Computed values

Mg3SSe2 (Immm, #71) (biaxially strained by -1% in the (001) plane) was studied in r2SCAN+rVV10, where its energy relative to the unstrained structure equals 2.005 meV atom⁻¹ and its average in-plane stress (σxx + σyy)/2 (tensile > 0) equals -1.647 GPa. Within PBEsol, BaHBrCl (Pm, #6) (biaxially strained by -0.5% in the (001) plane) (remark: doubtful: the cell may not be fully relaxed) is found to have an energy relative to the unstrained structure of 0.381 meV atom⁻¹ and an average in-plane stress (σxx + σyy)/2 (tensile > 0) of -0.120 GPa. ordered Ga0.2In0.8P0.4As0.6 (Imm2, #44) (biaxially strained by +3% in the (001) plane, cell otherwise fixed) was studied in LDA, where its energy relative to the unstrained structure equals 19.33 meV atom⁻¹ and its average in-plane stress (σxx + σyy)/2 (tensile > 0) equals 3.793 GPa. CsClF6 (R-3) (-0.8% biaxial strain in the (0001) plane) was studied in optB88-vdW, where its energy relative to the unstrained structure equals 0.817 meV atom⁻¹ and its average in-plane stress (σxx + σyy)/2 (tensile > 0) equals -0.444 GPa.